DFT results

H-passivated Ge(100)-2×1 with each dimer atom bonded to one H, GeH4 adsorbed, 1.28 nm² surface unit cell by r2SCAN+rVV10 => shortest distance from the molecule's Ge to the surface's H 3.06 Å